According to PBE0, Zn$_3$CdSi$_4$As$_8$ (C2, #5) (remark: doubtful: it includes the strain energy of another functional's geometry) has an energy of mixing from ZnSiAs2 and CdSiAs2 in the I-42d structure of 8.486 meV/atom.